| Crystal | Case | Functional | Remark | Result |
|---|---|---|---|---|
| AlH(CH3) adsorbed on Al-terminated γ-TiAl(110) precovered with 4.4 N(CH3)2 per nm² | 1.37 nm² cell | rev-vdW-DF2 | the layer rearranges into a higher form than its reference, and a lower one may exist | shortest bond from adsorbate Al to surface Al 2.65 Å; shortest bond from adsorbate Al to surface Ti 2.77 Å; shortest bond from adsorbate H to surface Ti 1.87 Å; Al-C bond length within the adsorbate 2.01 Å; C-H bond length within the adsorbate 1.10 Å; Al-H bond length within the adsorbate 1.88 Å |
| AlH(acac) on the Al-terminated Ni2Al3(10-11) slab | acac: acetylacetonate | rev-vdW-DF2 | - | shortest bond from adsorbate Al to surface Al 2.72 Å; shortest bond from adsorbate O to surface Al 1.87 Å; shortest bond from adsorbate C to surface Al 2.14 Å; longest C-C bond length within the adsorbate 1.52 Å; longest Al-O bond length within the adsorbate 1.91 Å; longest C-O bond length within the adsorbate 1.50 Å |